First-principles data

Compound; Symmetry; Theory; Result
MnErSi; #62; PBE; volume 18.0 Å³/atom
Ni6ZrCaB; #99; PBEsol; "D_calc 7.338 g/cm^3; mean nearest-neighbour distance 2.312 Å; length of lattice vector a 3.729 Å; c 8.042 Å; mean first-shell distance at the Ni site 2.558 Å"